We ran MACE-MPA-0 (machine-learned potential) on rhombohedral Sc2SbS (R-3m, No. 166) and found that its isotropic shear modulus μ (Hill approximation) is 44.43 GPa, its Young's modulus (Voigt–Reuss–Hill average) is 110.0 GPa, its elastic modulus C11 is 113.2 GPa, its elastic modulus C12 is 32.07 GPa, its elastic modulus C13 is 53.51 GPa and its elastic modulus C33 is 133.3 GPa.